First-principles data

crystal  space group  case  theory  remark  result
cadmium mercury zinc sulfide (CdHg3Zn4S8)  P3m1  neutral vacant Hg site (Va_Hg) (site 1 of 3), 48-site supercell  r²SCAN  doubtful  cell spin magnetic moment 0.206 μB; largest on-site spin moment 0.034 μB
Zr6RuBi2  P31m  Ta substituting for Zr (13-fold site), 1 in 18  r²SCAN  -  substitution energy E_sub 1.53 eV
barium copper phosphide (BaCu8P4)  P-1  Zn at the Cu position (Zn_Cu) (11-fold site), 1/16 substitution  GGA-PBEsol  -  substitution energy E_sub 0.15 eV
PdTeI  P4_2/mmc  (001) face, slab thickness = 5.6 Å  r2SCAN+SOC  -  electron work function 4.99 eV
Cr5B2Ge  I4/mcm  neutral B vacancy, 32-atom cell  r²SCAN  -  mean density of states in a window of roughly ±0.4 eV centred on E_F 0.936 states/eV per atom
Ag-Ga-Al compound AgGa2Al3  C2/m  (010) face, slab thickness = 13.0 Å  r²SCAN  -  mean density of states in a window of roughly ±0.2 eV centred on E_F 0.324 states/eV per atom
Sn3O4  P21/c  sheet, 1 layer  BEEF-vdW  -  m_h* (harmonic average over directions) 1.924 mₑ
VRu2Ga  Fm-3m  (110) surface, 8.4 Å film  optB88-vdW  doubtful: it includes the strain energy of another functional's geometry  surface energy 2.47 J/m²